DFT results

1. ordered W0.75Mo0.25Se1.5Te0.5 (Imm2), neutral Mo_W defect (next to 6 Se), 24-atom cell, chemical potentials of the pure elements: rSCAN (remark: doubtful: it includes the strain energy of another functional's geometry) E_form -0.4 eV
2. LaFeRuGe2 (I-4m2), neutral C_i defect, 25-atom cell, chemical potentials of the pure elements: hybrid DFT (HSE06) (remark: doubtful: it includes the strain energy of another functional's geometry) E_form 1.1 eV
3. ordered Mg0.5Zn0.5O(100) slab (Pmma), 6.4 Å thick: DFT (PBEsol) calculated electronic band gap 2.2 eV; vs measured: Mg0.5Zn0.5O (alloy): band gap = 4.5 eV (film, metastable solid solution)
4. Pt3Al (Pm-3m): OFR2 DOS near EF (about ±0.4 eV) 0.613 states/eV per atom
5. RbICl (P-1), Ca_Rb defect, 1/10 substitution: DFT-LDA total spin magnetic moment of the cell 1.001 μB, maximum atom-resolved spin moment 0.301 μB
6. ZrRh (Cmcm): DFT (r2SCAN) DOS near EF (about ±0.4 eV) 0.497 states/eV per atom, Voigt–Reuss–Hill shear modulus 54.96 GPa, modulus of elasticity (Hill average) 149.1 GPa, Poisson's ratio from the Hill-averaged bulk and shear moduli 0.357, longitudinal wave velocity of the polycrystalline aggregate 5.260 km/s, polycrystalline shear wave velocity 2.482 km/s
7. SrAg6F8 (R-3): DFT-LDA calculated largest eigenvalue gap in the neighborhood of the Fermi level 0.578 eV, calculated E_gap (HOMO-LUMO) 0.578 eV
8. KHfO3(110) slab (C2/c), 7.7 Å thick: LAK (remark: doubtful: it includes the strain energy of another functional's geometry) E_surf 0.4 J m-2
9. Hf4Zr3N8 (C2/m), W_Zr defect (site 2 of 2), 1/6 substitution: DFT (r2SCAN) substitution energy E_sub 4.1 eV
10. HfTa4Si3 (I4/mcm), (101) surface, 9.0 Å film: hybrid DFT (HSE06) DOS near EF (about ±0.2 eV) 0.360 states/eV per atom
11. CsRbHCl(11-20) slab (R3m), 9.1 Å thick: DFT (r2SCAN) ionization potential (IP) 3.7 eV
12. WRu3CoSi5(110) slab (P4mm), 8.2 Å thick: PET-OMat-S (machine-learned potential) E_surf 1.3 J m-2
13. HfNb2VN4 (P3m1): PET-OMat-S (machine-learned potential) C44 103.2 GPa, Poisson's ratio from the Hill-averaged bulk and shear moduli 0.298, longitudinal wave velocity of the polycrystalline aggregate 7.161 km/s, polycrystalline shear wave velocity 3.839 km/s, θD from elastic constants 582.1 K
14. Heusler YAu2In(110) slab, 7.3 Å thick: v2-sregTM calculated electronic band gap 0.0 eV
15. Mg3Rh2NiIn3 (P-62m): DFT (r2SCAN) average volume per atom 17 Å³ per atom
16. Sc3BiS6 (P21/m): DFT-LDA electron effective mass 0.97 m0
17. CaFeTeO6 (P312), neutral H_i defect, periodic cell with 27 atoms: DFT-LDA (remark: doubtful: the moment doesn't fit the electron count, so bands are partly filled on this k-mesh) total spin magnetic moment of the cell 5.515 μB, maximum atom-resolved spin moment 1.599 μB
18. LaAu4 (I4/mmm): DFT (PBEsol) DOS near EF (about ±0.2 eV) 0.366 states/eV per atom, Voigt–Reuss–Hill shear modulus 19.37 GPa, modulus of elasticity (Hill average) 55.04 GPa, C11 158.8 GPa, C12 112.7 GPa, C13 86.81 GPa
19. infinite-layer CaCuO2: BEEF-vdW DOS near EF (about ±0.4 eV) 0.206 states/eV per atom
20. IrPd2Zn5 (I4/mmm), neutral C_i defect, periodic cell with 32 atoms: hybrid DFT (HSE06) DOS near EF (about ±0.4 eV) 0.225 states/eV per atom
21. HfSnGe2O8(100) slab (Imm2), 9.8 Å thick: hybrid DFT (HSE06) calculated electronic band gap 2.7 eV
22. KLuO2 (R-3m), neutral Lu-on-K antisite, 28-atom cell, from the pure elements: DFT (PBEsol) (remark: doubtful) E_form 2.3 eV
23. V3Cr3W2 (C2): DFT-LDA (remark: doubtful: it includes the strain energy of another functional's geometry) mixing energy relative to V3W and Cr3W in the Immm structure -65.61 meV/atom
24. Rb3KIn4Sb4H4 (R3m): PET-OMat-S (machine-learned potential) average volume per atom 31 Å³ per atom
25. Ca6SnSiNF (F-43m): DFT-LDA θD from elastic constants 448.1 K, median of the optical transition energies 1.815 eV
26. Ca3Pd4Bi2(110) slab (C2/m), 8.4 Å thick: HSEsol+SOC work function 3.6 eV
27. MgTiZn2 (P4/mmm), In substituting for Zn, 1 in 16: DFT (r2SCAN) DOS near EF (about ±0.4 eV) 0.536 states/eV per atom
28. CaRh2Al2 (P4/mbm), (100) surface, 11.1 Å film: BEEF-vdW DOS near EF (about ±0.2 eV) 0.416 states/eV per atom
29. TiMnSb (Pnma): TASK (remark: doubtful) DOS near EF (about ±0.4 eV) 0.365 states/eV per atom, degree of spin polarisation around EF -82.94 %, maximum atom-resolved spin moment 3.803 μB
30. BaAgGaGe2 (I-4m2), Pb_Ga defect, 1/5 substitution: DFT (PBEsol) substitution energy E_sub 0.7 eV
31. V2MoSi (P42/mmc), Cr substituting for V, 1 in 16: DFT-LDA (remark: doubtful: the average over energy may be far from the value at the Fermi level itself, and can even change the other way) DOS near EF (about ±0.4 eV) 0.733 states/eV per atom
32. Ti3Ni4As4 (I-42m), neutral V_Ti defect (site 2 of 2), periodic cell with 33 atoms: DFT (r2SCAN) mean radial displacement of the defect's first coordination shell (positive outward) -0.080 Å, largest host-atom relaxation distance 0.109 Å